Simulation summary

According to PBEsol+SOC, MnIr2 (Cmmm) has a N(E) within ~0.2 eV of E_F of 0.953 states/eV per atom, a highest spin magnetic moment among all atomic sites of 2.717 μB and a highest atom-resolved orbital moment m_L in absolute value of 0.122 μB.
According to LDA, ScCl3 (Pm-3m) (remark: without LO-TO splitting) has a highest Γ-point phonon frequency of 283 1/cm.